ZnAlON (Pmn21) | r2SCAN | net magnetization 0.0 μ_B/atom
Nd1 Se8 W6 (R-3, No. 148) | r2SCAN+rVV10 (remark: 4f moments left out) | net magnetization 0.0 μ_B/atom
Sb2 Se1 (P-3m1, No. 164) | HSE06+D3 | net magnetization 0.0 μ_B/atom
Fe3 Mo5 N8 (C2/m, No. 12) | r2SCAN | net magnetization 0.0 μ_B/atom
Ba1 In2 O4 (P6₃, No. 173) | r2SCANh | net magnetization 0.0 μ_B/atom
InZr3N2 (P63/mmc) | r2SCAN | net magnetization 0.0 μ_B/atom
In1 O9 Ta3 (P2₁/m, No. 11) | r2SCAN+rVV10 | net magnetization 0.0 μ_B/atom
Ge1 Ta2 (I4/mcm, No. 140) | r2SCAN+rVV10 | net magnetization 0.0 μ_B/atom